Computed values

Substitutional Ga on the Ti site in Mg2TiGeO6 (R3) (1 in 4) was studied in DFT-PBEsol, where its a equals 5.017 angstrom, its lattice parameter c equals 13.76 angstrom, its mean dopant-site bond length (CN = 6) equals 2.001 angstrom and its per-atom volume change ΔV/V0 equals 0.024 %. Within DFT-PBE, CaWO4 (I41/a) is found to have an a of 5.304 angstrom, a lattice parameter c of 11.51 angstrom, a ρ_calc of 5.908 g/cm^3, a mean nearest-neighbor separation of 1.917 angstrom and a shortest nearest-neighbor distance of 1.808 angstrom. Experiment gives CaWO4 (I41/a) a = 5.257, c = 11.372 Å (scheelite) and a density of 6.062 g/cm³ (scheelite).